* AgBr₄CuLi (Imma, no. 74): HSE magnitude of the largest Cu magnetic moment within atomic spheres 0.59 μ_B